DFT results

| crystal | space group | case | theory | remark | result | observed |
|---|---|---|---|---|---|---|
| Pt4RhMn3 | Cmmm, no. 65 | - | r2SCAN meta-GGA | - | ρ 14.88 g/cc; energy relative to the most stable decomposition products 22 meV atom⁻¹; atomization energy per atom 5.32 eV atom⁻¹; N(EF) 0.59 per eV per atom | - |
| stannite SnMgCu2Se4 | - | - | r2SCAN meta-GGA | - | magnetic moment per atom 0.00 Bohr magnetons per atom | - |
| TbAgIn | P63/mmc | - | r2SCAN meta-GGA | - | B0 70 GPa | - |
| NbO2 | Immm | - | r2SCAN+D4 | - | ρ 5.24 g/cc; energy relative to the most stable decomposition products 47 meV atom⁻¹ | NbO2 (I41/a): density 5.9 g/cm³ (single crystal, 293 K) |
| WZrLi6O8 | P2, no. 3 | - | r2SCAN meta-GGA | - | ρ 4.87 g/cc; energy relative to the most stable decomposition products 30 meV atom⁻¹; atomization energy per atom 5.44 eV atom⁻¹ | - |
| scheelite-type WBaO4 | - | - | DD-r2SCANH with spin-orbit coupling | - | computed Eg 7.99 eV | - |
| SmBi2 | Cmcm | - | PBEsol with Hubbard-I f levels | - | computed Hubbard-I band gap, where it vanishes or is determined by a 4f level 0.0 eV | - |
| KDyC2O6 | C2/c, no. 15 | - | PBE0 | - | ρ 4.06 g/cc; energy relative to the most stable decomposition products -39 meV atom⁻¹ | - |
| KMnRhS3 | R-3m | - | r2SCAN meta-GGA | - | energy gain of the lowest magnetic state found (collinear or noncollinear) over the trial's own order 19.4 meV per magnetic atom; frozen-geometry noncollinear (NCL) energy gain 20.3 meV per magnetic atom; angle between the closest noncollinear magnetic moments 120 °; E(lowest collinear) − E(noncollinear) 18.4 meV per magnetic atom; noncoplanar energy gain ΔE vs. the lowest collinear or coplanar spin arrangement 0.0 meV per magnetic atom; stabilization energy of the lowest collinear or noncollinear state relative to the ferromagnet 180 meV per magnetic atom | - |
| La2CaSe4 | I-42d, no. 122 | ISPIN = 1 | r2SCAN meta-GGA | - | shear modulus G 31 GPa; Young modulus 78 GPa | - |
| SnCu2S4 | I-4, no. 82 | - | r2SCAN meta-GGA | - | volume per atom 20.9 Å³/atom | - |
| RuFeBr3Cl3 | P3, no. 143 | - | r2SCAN+U | - | volume per atom 26.9 Å³/atom | - |
| Os2Ta2HfB2 | Cmmm, no. 65 | - | r2SCAN meta-GGA | - | magnetic moment per atom 0.00 Bohr magnetons per atom | - |
| TaMoC2 | P63/mmc | - | DFT (PBE) | - | volume per atom 11.1 Å³/atom | - |
| NbTh2N3 | Immm, no. 71 | - | r2SCAN meta-GGA | - | volume per atom 15.6 Å³/atom | - |
| CaGe2Cl4 | R-3m, no. 166 | - | HSEsol | - | volume per atom 30.2 Å³/atom | - |
| IrLi3O4 | C2/m, no. 12 | - | r2SCAN meta-GGA | - | ρ 6.39 g/cc; energy relative to the most stable decomposition products -18 meV atom⁻¹; atomization energy per atom 4.56 eV atom⁻¹ | - |
| La2LiAsO6 | R-3, no. 148 | - | G0W0 from r2SCAN, before the exciton | - | computed fundamental gap from G0W0 without electron–hole interaction 7.03 eV | - |
| AlY2Ge3 | Pnma, no. 62 | - | r2SCAN meta-GGA | - | ρ 5.54 g/cc; energy relative to the most stable decomposition products 6 meV atom⁻¹; atomization energy per atom 4.63 eV atom⁻¹; N(EF) 0.35 per eV per atom | - |
| KNa2BiF6 | R3 | - | r2SCAN+rVV10 | - | ΔEf -2.86 eV atom⁻¹ | - |
| CdZr5 | P-62m, no. 189 | - | r2SCAN meta-GGA | - | ρ 6.89 g/cc; energy relative to the most stable decomposition products 67 meV atom⁻¹; atomization energy per atom 4.92 eV atom⁻¹; N(EF) 0.61 per eV per atom | - |
| BaNaAs | P6_3/mmc, no. 194 | - | r2SCAN meta-GGA | - | ε∞ (r2SCAN) 8.15 | - |
| alpha-AuTi | - | - | r2SCAN meta-GGA | - | magnetic moment per atom 0.00 Bohr magnetons per atom | - |
| CuK4O4 | I4/m, no. 87 | - | r2SCAN+rVV10 | the magnetic order is undecided | magnetic moment per atom 0.11 Bohr magnetons per atom | - |